(010)-oriented HfZrO<sub>4</sub> surface (No. 7), 10.1 Å film; HSE06@PBE; calculated direct band gap 5.301 eV
CdPdO<sub>2</sub> (No. 53); MACE-MPA-0 (machine-learned potential); lowest zone-center optical phonon frequency (negative if imaginary) 38.95 cm^-1
Ge2Si (C2/m), (100) surface, 11.9 Å film, hydrogen-capped; HSE06@PBE; calculated E<sub>gap</sub> 1.6 eV
W<sub>2</sub>SSe<sub>3</sub> (No. 156); HSE06@PBE; calculated max. energy gap near E<sub>F</sub> 1.373 eV; calculated E<sub>LUMO</sub> − E<sub>HOMO</sub> 1.373 eV